Calculated properties

formula, case, functional, remark, result
Rh3 cluster adsorbed on the clean (1̄11) surface of monoclinic ZrO₂, "putative global minimum, unreacted with the surface", r2SCAN+rVV10, this method missed its lab check; rests on an intact structure that is metastable against reacting with the surface, binding energy per atom against isolated adatoms (positive if bound) 0.79 eV; energy to detach one atom as an isolated adatom 1.05 eV
"Ba/W co-substituted Pca2₁ HfO₂ (Ba on 3.12% of cation sites, W on 3.12% of cation sites)", "cell relaxed to zero stress, single Hf₃₀BaWO₆₄ SQS, lowest-energy polarization inversion path found with no imposed uniformity, 32 f.u.", DFT (LDA), not checked against measurements, switching barrier 42.2 meV per formula unit
diamond cubic elemental silicon, "complex of a substitutional Sn atom and an interstitial Cr atom, spin-5/2 center with charge +1 and roughly C_2v symmetry", DFT-HSE06, -, net spin on all the Cr atoms 3.99 electrons; net spin on all the Si atoms 0.96 electrons; net spin on all the Sn atoms 0.05 electrons
tetragonal strontium titanium oxide, "Co substituting for Ti, total magnetic moment 4 μB for q = -1 and 3 μB for q = -2", DFT-r2SCAN, the spin is unsure; a lower electronic state was found; depends on the cell's size; may include a distortion of the host itself, mass-weighted displacement ΔQ between the charge states (-1/-2) 1.86 amu^½ Å; largest displacement of an atom between the charge states (-1/-2) 0.14 Å
Ni-site Co at the coincidence interface of NiAl(110) on O-terminated α-quartz SiO₂(0001), "1 solute per 1.74 nm², 15:8 surface unit cell match, twist angle 30°, SiO₂ strain 2.9% and 0.8%", DFT-r2SCAN, "not checked against measurements; an idealized interface, with no sites tried inside the SiO2; the partner has distorted; the conductor would break within itself first; the fracture surfaces are metastable; the bare oxygen-rich face may have a lower form", free-surface segregation energy from a substitutional site in bulk NiAl (negative if bound) (solute on the NiAl fracture surface) -0.01 eV
rock-salt magnesia, "complex of Ga substituting for Mg and N substituting for O, charge -1, spin 1/2, about C4v symmetry, nucleus: Ga with 1 N at 1.90 Å and 4 O at 2.22 Å, part of the defect and with the most spin", DFT-HSE06, this charge is never the stable one, quadrupole coupling eQVzz/h of ⁶⁹Ga -65.0 MHz; field-gradient asymmetry η 0.00; net spin on the atom (in its Voronoi cell) 0.405 electrons; net s spin on the atom (in its PAW sphere) 0.301 electrons; net p spin on the atom (in its PAW sphere) 0.086 electrons; net d spin on the atom (in its PAW sphere) -0.003 electrons
amorphous phase of In-Ga-Zn-O with 2:1:1 cation stoichiometry, "O atom (bonded to 2 In and 2 Zn; to 2 In, 1 Ga and 1 Zn without the defect; 2.41 Å from the defect) at interstitial H (charge +1; as a hydroxyl; nearest metals Zn at 2.5 Å, In at 2.6 Å, Zn at 2.7 Å, Ga at 2.9 Å and Zn at 2.9 Å)", HSE06 on r2SCAN geometries, such values missed their lab check; a learned potential made the glass; includes a lasting rearrangement of the glass, quadrupole coupling C_Q of ¹⁷O -0.63 MHz
zinc-blende indium(III) antimonide, "interstitial Li atom, optimal growth conditions for doping, Li at -0.84 eV on a chemical-potential scale where the pure element is 0", r2SCAN+rVV10 with HSE06 band edges + a hydrogenic model with r2SCAN's band mass, an unsure finite-size correction; a lower state may be missing; not checked against measurements, formation energy with Fermi level at valence band top (charge 0) 0.05 eV
gaseous Nb(OEt)2, name: diethoxoniobium, binary-encounter-Bethe (BEB) theory on G0W0 levels//ωB97X-D3(BJ), not checked against measurements, "electron-impact ionization rate coefficient (Maxwellian electrons, kT = 2 eV) 1.6e-15 m³/s; electron-impact ionization rate coefficient (Maxwellian electrons, kT = 3 eV) 8.3e-15 m³/s; electron-impact ionization rate coefficient (Maxwellian electrons, kT = 5 eV) 4e-14 m³/s; electron-impact ionization rate coefficient (Maxwellian electrons, kT = 10 eV) 1.7e-13 m³/s"
amorphous In-Ga-O with In:Ga = 3:1, "O atom (bonded to 3 In; 3.57 Å from the defect) at interstitial H (charge -1; as H on metal; nearest metals In at 1.8 Å, In at 2.3 Å, Ga at 2.4 Å, Ga at 2.6 Å and Ga at 2.9 Å)", HSE06 on r2SCAN geometries, such values missed their lab check; a learned potential made the glass; it may ionize in a larger cell; usually not the lowest form at this charge, quadrupole coupling C_Q of ¹⁷O 5.37 MHz
amorphous In-Ga-Zn oxide (In:Ga:Zn = 1:2:1), "O atom (bonded to 3 Ga and 1 Zn; 3.06 Å from the defect) at an O vacancy (charge +2; the missing O was bonded to 2 Ga and 1 Zn; nearest metals Ga at 2.5 Å, Zn at 2.7 Å, Ga at 2.7 Å, Ga at 2.9 Å and Ga at 3.1 Å)", LAK on r2SCAN geometries, such values missed their lab check; a learned potential made the glass, quadrupole coupling C_Q of ¹⁷O 3.00 MHz
(0001) face of ruthenium with 25% of its hcp hollows filled by oxygen in a 2×2 superstructure, "C atom (in CH3; bonded to 3 H, and to Ru of the surface) of reacted ZnMe2 (split into CH3Zn (on Ru) and CH3 (on Ru)), adsorbed at a surface density of 0.99 × 10¹⁴ per cm²", r2SCAN ΔSCF on r2SCAN+rVV10 geometries, "its lab check passed, but had no case like this; other products may be lower", "core-level C 1s binding energy (from the Fermi level, calibrated to one measured line) 282.32 eV"